Simulation summary

La2Au2ZnGe [Pmmn] (no spin) was studied in r2SCAN meta-GGA, where its ΔH_f equals -0.85 eV atom⁻¹.

rhombohedral Ag₃BO₃ (silver(I) orthoborate) [R3̄c] was studied in r2SCAN+rVV10, where its net magnetic moment μ equals 0.00 μB per atom.

Within r2SCAN+U, FeSbO4 [P2/c] is found to have a highest magnetic moment on any atom of 3.99 μB, a saturation magnetic polarisation J_s of 0.00 T and a min(E_non-FM) − E_FM of -19 meV per magnetic atom.

Cs4TlBr5 [R-3m] was studied in r2SCAN+rVV10, where its density equals 5.09 g/cm^3, its E_compound − E_competing phases equals 13 meV atom⁻¹ and its E_coh equals 3.11 eV atom⁻¹.